Calculated properties

Q: What does GGA-PBEsol give for GaAl4As4Sb (I-4m2, #119)?
A: The B_0 is 67 GPa.

Task: estimate the GGA-PBEsol result for MgNbPt2 (P4/mmm, #123).
Answer: B_0 176 GPa

Q: What does PET-MAD-S 1.6 (machine-learned potential) give for Mg2Cd2ZnSe5 (Imm2, #44)?
A: The B_0 is 50 GPa.

Q: What does PET-OMat-S (machine-learned potential) give for HfZrN2Se (C2/m, #12)?
A: The B_0 is 148 GPa.